Simulation summary

We ran r2SCAN+rVV10 on hexagonal Na2Hg3In (space group #187) and found that its shear modulus is 17 GPa and its Young's modulus is 44 GPa.
We ran r2SCAN on Ga4AlN5 (space group P-4m2) and found that its formation energy is -0.8 eV per atom.
When the monoclinic Hf2Ta4Rh5Ir2Sb7(11-2) surface (space group #5) is calculated with r2SCAN (remark: may be polar), the surface energy is 1.8 J/m².
When monoclinic Sn3S4 (space group #14) is calculated with HSE06+D3, the calculated least direct gap is 1.45 eV, the calculated band gap with spin-orbit coupling is 1.28 eV, the density is 5.00 g/cm³ and the energy above competing phases is 128 meV/atom.